Calculated properties

interstitial H atom close to the interface between SiO<sub>2</sub> and 4H-SiC(1-100), 1.7 Å into the amorphous SiO2 from interface 1, bonded to 1 O at charge +1, bonded to 1 O at charge -1 by hybrid DFT (HSE06) (remark: one site in one model; its rebonding leaves an atom further out short of a bond; involves a charge that breaks a bond of the interface's own; the H stays a proton, with its electrons on the stack's own atoms; this method missed its lab check) → isotropic C-13 hyperfine coupling of the atom with the largest spin density, charge state 0 105.0 MHz